DFT results

Within HSE06 hybrid DFT, a nearest-neighbor Si_Hf–Va_O pair in monoclinic HfO2 (P21/c, No. 14) (charge state -1, total spin 1/2, O site with CN = 3 (avg. O–Hf 2.08 Å), point group ≈ C1) is found to have a net spin magnetization summed over all Hf sites of 0.22 electrons, a net spin magnetization summed over all O sites of 0.27 electrons and a net spin magnetization summed over all Si sites of 0.51 electrons.
The Ti_Hf defect in ordered Hf0.5Zr0.5O2 (Pc, No. 7) (polar orthorhombic polymorph, (001) planes occupied alternately by hafnium and zirconium, defect with net charge -1, electron spin 1/2 and symmetry close to C1) was studied in PBEsol on HSE06 geometries, where its net spin magnetization summed over all Hf sites equals 0.01 electrons, its net spin magnetization summed over all O sites equals 0.10 electrons, its net spin magnetization summed over all Ti sites equals 0.82 electrons and its net spin magnetization summed over all Zr sites equals 0.06 electrons.